Q: What does DD-RSH-CAM give for a Be dopant on a Sb site in orthorhombic antimony selenide (4c site, 6-fold coordinated by selenium, average site–Se distance 2.95 Å)?
A: The r_min(Be–Se), charge state q = +1 is 2.21 angstrom, the off-center distance of the Be dopant, charge state +1 is 0.82 angstrom, the r_min(Be–Se), charge state q = -1 is 2.14 angstrom and the off-center distance of the Be dopant, charge state -1 is 1.21 angstrom.